Simulation summary

[HSE06 with spin-orbit coupling where it matters, at 300 K] BiInO4 (P2/c), carriers: electrons: conduction-band DOS effective mass from HSE06 = 0.16 m_e
[HSE06 with spin-orbit coupling where it matters, at 300 K] rhombohedral BiAlO3 (R3c): conduction-band DOS effective mass from HSE06 = 1.02 m_e
[HSE06 with spin-orbit coupling where it matters, at 300 K] Ba3Ga4O9 (P-1): conduction-band DOS effective mass from HSE06 = 0.39 m_e
[HSE06 with spin-orbit coupling where it matters, at 300 K] monoclinic LaTaO4: conduction-band DOS effective mass from HSE06 = 2.69 m_e
[HSE06 with spin-orbit coupling where it matters, at 300 K] double perovskite Ba2YSbO6 (Fm-3m): conduction-band DOS effective mass from HSE06 = 0.40 m_e
[HSE06 with spin-orbit coupling where it matters, at 300 K] perovskite YGaO3 (Pnma): conduction-band DOS effective mass from HSE06 = 0.45 m_e
[HSE06 with spin-orbit coupling where it matters, at 300 K] La6UO12 (R-3): conduction-band DOS effective mass from HSE06 = 21.41 m_e
[HSE06 with spin-orbit coupling where it matters, at 300 K] BaAs2O6 (C2/c): conduction-band DOS effective mass from HSE06 = 0.50 m_e
[HSE06 with spin-orbit coupling where it matters, at 300 K] ordered Mg0.8Zn0.2O (C2/m): conduction-band DOS effective mass from HSE06 = 0.35 m_e
[HSE06 with spin-orbit coupling where it matters, at 300 K] Sc3GaO6 (R-3): conduction-band DOS effective mass from HSE06 = 5.39 m_e
[HSE06 with spin-orbit coupling where it matters, at 300 K] LaYO3 (Ibca): conduction-band DOS effective mass from HSE06 = 0.56 m_e
[HSE06 with spin-orbit coupling where it matters, at 300 K] Ba2Si5N8 (Pmn2_1): conduction-band DOS effective mass from HSE06 = 2.47 m_e
[HSE06 with spin-orbit coupling where it matters, at 300 K] Y3SbO7 (Cmcm): conduction-band DOS effective mass from HSE06 = 0.55 m_e
[HSE06 with spin-orbit coupling where it matters, at 300 K] scheelite-type CaMoO4 (I41/a): conduction-band DOS effective mass from HSE06 = 2.81 m_e
[HSE06 with spin-orbit coupling where it matters, at 300 K] Ba2InGaO5 (Imma): conduction-band DOS effective mass from HSE06 = 0.29 m_e
[HSE06 with spin-orbit coupling where it matters, at 300 K] BaCdO2 (Pnma): conduction-band DOS effective mass from HSE06 = 0.33 m_e